Calculated properties

Q: What does DFT-LDA give for a neutral Zn-on-Te antisite in ZnTe (space group F-43m) (32-atom cell, Te-rich) (remark: doubtful: it includes the strain energy of another functional's geometry)?
A: The formation energy is 5.12 eV.

Task: estimate the MACE-MPA-0 (machine-learned potential) result for a neutral N-site vacancy (V(N)) (next to 3 Si) in tetragonal GeSi5N8 (space group I-4, tetragonal) (28-site supercell, all Δμ = 0 relative to the elemental phases).
Answer: formation energy 4.33 eV

Q: What does SevenNet-l3i5 (machine-learned potential) give for a neutral Cu interstitial in Ge5SiN8 (space group Pm) (28-atom cell, from the pure elements)?
A: The formation energy is 2.07 eV.

Q: What does r2SCAN+D3(BJ) give for a neutral In-site vacancy (V(In)) in hexagonal InGa2P3 (space group P63mc, hexagonal) (36-site supercell, all Δμ = 0 relative to the elemental phases) (remark: doubtful: it includes the strain energy of another functional's geometry)?
A: The formation energy is 4.07 eV.

Q: What does GGA-PBE give for neutral Se on the S site (Se(S)) (site 1 of 3) in trigonal Nb2S3Se (space group P3m1, trigonal) (24-site supercell, all Δμ = 0 relative to the elemental phases) (remark: doubtful: it includes the strain energy of another functional's geometry)?
A: The formation energy is 0.42 eV.

Task: estimate the r2SCAN+SOC result for a neutral Hf-site vacancy (V(Hf)) (site 2 of 2) in monoclinic Hf2Ta3NbC6 (space group Pm, monoclinic) (24-site supercell, all Δμ = 0 relative to the elemental phases) (remark: doubtful: it includes the strain energy of another functional's geometry).
Answer: formation energy 6.20 eV

Q: What does GGA-PBEsol give for a neutral As-on-Ga antisite (next to 1 As and 3 Sb) in Ga3Al3AsSb5 (space group P1) (24-atom cell, from the pure elements) (remark: doubtful: it includes the strain energy of another functional's geometry)?
A: The formation energy is 1.50 eV.

Task: estimate the DFT-LDA result for a neutral Sn-site vacancy (V(Sn)) in rutile SnO2 (O-rich case, periodic cell with 24 atoms).
Answer: formation energy 6.80 eV

Task: estimate the PET-OMat-S (machine-learned potential) result for a neutral Mg-site vacancy (V(Mg)) in cubic La4Mg3Zn (space group Im-3m, cubic) (32-site supercell, all Δμ = 0 relative to the elemental phases).
Answer: formation energy 0.98 eV

Q: What does DFT-LDA give for a neutral B-site vacancy (V(B)) in trigonal Ga2BAs3 (space group P3m1, trigonal) (24-site supercell, all Δμ = 0 relative to the elemental phases) (remark: doubtful: it includes the strain energy of another functional's geometry)?
A: The formation energy is 0.39 eV.

Q: What does MACE-MPA-0 (machine-learned potential) give for a neutral Si-site vacancy (V(Si)) (next to 4 Co) in tetragonal Co2NiSi6 (space group I4/mmm, tetragonal) (45-site supercell, all Δμ = 0 relative to the elemental phases)?
A: The formation energy is 2.00 eV.

Task: estimate the DFT-LDA result for a neutral In interstitial in In2AlN3 (space group Cmc21) (24-atom cell, from the pure elements) (remark: doubtful: it includes the strain energy of another functional's geometry).
Answer: formation energy 7.78 eV

Task: estimate the DFT-LDA result for neutral Se on the Te site (Se(Te)) (site 1 of 2) in triclinic InGa3TeSe3 (space group P1, triclinic) (32-site supercell, all Δμ = 0 relative to the elemental phases) (remark: doubtful: it includes the strain energy of another functional's geometry).
Answer: formation energy -0.39 eV

Task: estimate the r2SCAN meta-GGA result for a neutral Ge-site vacancy (V(Ge)) (next to 1 Pb and 3 Si) in trigonal PbSiGe2 (space group P3m1, trigonal) (32-site supercell, all Δμ = 0 relative to the elemental phases).
Answer: formation energy 0.89 eV

Q: What does PBEsol+D3(BJ) give for a neutral Al-on-Mg antisite in MgAl2S4 (space group Pnma) (28-atom cell, from the pure elements) (remark: doubtful: it includes the strain energy of another functional's geometry)?
A: The formation energy is 2.37 eV.

Q: What does GGA-PBEsol give for neutral Li on the Al site (Li(Al)) in monoclinic Li3GaAl2O6 (space group C2/m, monoclinic) (36-site supercell, all Δμ = 0 relative to the elemental phases)?
A: The formation energy is 6.91 eV.